First-principles data

Task: estimate the mBJ result for a neutral aluminum vacancy (VAl) (4-fold site) in Al$_{4}$GeO$_{8}$ (C2/m) (supercell of 26 atoms) (remark: doubtful).
Answer: theoretical widest gap near the Fermi level 2.577 eV

Q: What does PBEsol give for the (001) surface of PbCl2-type ThS2 (Pnma) (8.6 Å film)?
A: The electron affinity is 3.88 eV.

Q: What does PBE give for a thin film exposing the (100) face of O$_{2}$Si (ca. 13 Å thick, outermost oxygen exchanged for sulfur)?
A: The mean distance to the nearest neighbour is 1.810 Å, the height between the outermost atoms is 13.45 Å and the distance from a replaced site to the nearest atom of the rest of the film is 2.071 Å.

Q: What does SCAN give for neutral aluminum on the copper site (AlCu) in Al$_{6}$Cu$_{2}$Ru (P-3m1) (supercell of 36 atoms)?
A: The density of states within about 0.4 eV of the Fermi level is 0.332 states/eV per atom.

Task: estimate the PBE result for a tin atom occupying an aluminum lattice site (SnAl) (site 3 of 4) in Al$_{4}$As$_{4}$Ga$_{3}$Sb$_{3}$ (Cm) (substitution level 1/12) (remark: doubtful).
Answer: net spin moment of the cell 0.250 μB and largest spin moment on one atom 0.044 μB

Task: estimate the PBEsol result for the (100) surface of SrCa2F6 (I4/mmm) (5.9 Å film).
Answer: surface energy 0.64 J/m²

Task: estimate the r²SCAN result for BInP$_{2}$ (R3m).
Answer: density of states within about 0.4 eV of the Fermi level 0.074 states/eV per atom

Q: What does PBE+D3(BJ) give for a neutral hafnium vacancy (VHf) in HfSTe (P3m1) (supercell of 27 atoms)?
A: The density of states within about 0.4 eV of the Fermi level is 0.274 states/eV per atom.

Measurements on Au (Fm-3m) find a mean surface energy of 1.4 J/m² (solid-vapor).
Task: estimate the WC result for the (111) face of face-centered cubic Au (7.1 Å slab).
Answer: surface energy 0.97 J/m²

Task: estimate the PBEsol result for HLi (I4/mmm) (biaxially strained by -1% in the (001) plane).
Answer: lattice constant a 2.781 Å and lattice constant c 3.982 Å

Task: estimate the PET-MAD-S 1.6 (machine-learned potential) result for Cd$_{3}$S$_{2}$Te$_{2}$Zn (Cmm2).
Answer: shear modulus (Hill average) 17.54 GPa, Young's modulus (Hill average) 47.05 GPa, highest zone-centre vibration of the computed cell 256.4 cm⁻¹, Poisson's ratio (Hill average) 0.341, longitudinal speed of sound in a polycrystal 3.710 km/s and transverse speed of sound in a polycrystal 1.822 km/s

Q: What does PBEsol give for Ni$_{5}$Pd$_{3}$ (Pm)?
A: The lattice constant a is 4.481 Å, the lattice constant b is 2.614 Å, the lattice constant c is 8.335 Å and the β of the conventional cell is 90.29 °.

Task: estimate the r²SCAN result for the (001) face of B1 NY (7.4 Å slab).
Answer: mean distance to the nearest neighbour 2.371 Å, distance between the film's outermost nuclei 4.775 Å and shortest distance between two atoms 2.355 Å

Task: estimate the LDA result for the (11-20) face of Cd$_{2}$ClP (P3m1) (6.4 Å slab).
Answer: ionization energy 5.65 eV

Task: estimate the MS2 result for a sheet of InGaSe2 (R3m) (1 layer).
Answer: theoretical smallest direct gap 2.022 eV

Task: estimate the revPBE result for neutral tungsten on the selenium site (WSe) (next to 1 Mo and 2 W) in a sheet of Mo$_{2}$S$_{2}$Se$_{4}$W (27-atom host supercell, chemical potentials taken from the elemental phases) (remark: doubtful: it includes the strain energy of another functional's geometry).
Answer: formation energy 5.98 eV

Q: What does r²SCAN give for neutral tin on the manganese site (SnMn) in ilmenite-type MnO$_{3}$Sn (R-3) (supercell of 40 atoms)?
A: The net spin moment of the cell is 5 μB and the largest spin moment on one atom is 4.155 μB.

Task: estimate the revPBE result for the (100) face of CoGeNiSi (P2$_{1}$) (4.5 Å slab).
Answer: theoretical band gap 0.00 eV

Q: What does PET-MAD-S 1.6 (machine-learned potential) give for the (11-20) face of Ag$_{2}$BrCl (R-3m) (5.9 Å slab)?
A: The surface energy is 0.40 J/m².

Task: estimate the r²SCAN result for a neutral palladium vacancy (VPd) in full-Heusler GeLiPd$_{2}$ (32-atom host supercell, chemical potentials taken from the elemental phases).
Answer: formation energy 0.64 eV

Q: What does PBE give for Ta substituting for W in WO3 (P4/nmm) (25% Ta)?
A: The lattice constant a is 5.426 Å, the lattice constant c is 3.956 Å, the mean distance from the doped site to its 5 nearest neighbours is 1.950 Å and the change in volume per atom is 1.548 %.

Task: estimate the r²SCAN result for a scandium atom occupying a hafnium lattice site (ScHf) in AlCHfNb (P-3m1) (12.5% Sc doping).
Answer: lattice constant a 3.182 Å, lattice constant c 14.17 Å, mean distance from the doped site to its 3 nearest neighbours 2.269 Å and change in volume per atom 0.307 %

Q: What does r²SCAN give for the (100) surface of LaCuAl3 (I4mm) (6.4 Å film) (remark: doubtful: it includes the strain energy of another functional's geometry)?
A: The surface energy is 1.38 J/m².

Q: What does MACE-MPA-0 (machine-learned potential) give for a zinc atom occupying a gallium lattice site (ZnGa) in AlB$_{2}$GaN$_{4}$ (P3m1) (substitution level 1/4)?
A: The substitution energy is 0.77 eV.

Q: What does r²SCAN+SOC give for the (110) face of BiHfPd (I4mm) (14.3 Å slab) (remark: doubtful: it includes the strain energy of another functional's geometry)?
A: The surface energy is 1.01 J/m².

Q: What does PBEsol give for a neutral Re vacancy in ReAg2Cl6 (R-3) (36-atom cell) (remark: not the ground state)?
A: The net spin moment of the cell is 5 μB and the largest spin moment on one atom is 1.539 μB.

Task: estimate the PBE result for the (100) face of GeNiSiTi (Pmn2$_{1}$) (3.9 Å slab).
Answer: mean distance to the nearest neighbour 2.426 Å, distance between the film's outermost nuclei 2.494 Å and shortest distance between two atoms 2.348 Å

Q: What does r²SCANh give for the (100) face of BaBiClO$_{2}$ (Cmcm) (8.7 Å slab)?
A: The ionization energy is 5.16 eV.

Task: estimate the AM05 result for an antimony atom occupying a tin lattice site (SbSn) (site 1 of 3) in SiSn (P3m1) (substitution level 1/12) (remark: doubtful).
Answer: density of states within about 0.4 eV of the Fermi level 0.230 states/eV per atom

Task: estimate the PBEsol result for the (100) face of AsFeLi (P4/nmm) (5.6 Å slab) (remark: doubtful).
Answer: mean distance to the nearest neighbour 2.407 Å, distance between the film's outermost nuclei 3.911 Å and shortest distance between two atoms 2.254 Å

Q: What does r²SCAN+rVV10 give for the (001) surface of MnP-type PtGe (Pnma) (9.1 Å film)?
A: The density of states within about 0.2 eV of the Fermi level is 0.399 states/eV per atom.

Q: What does PBEsol give for KRbMn2F6 (Fm-3m) (remark: not the ground state)?
A: The theoretical band gap is 1.06 eV.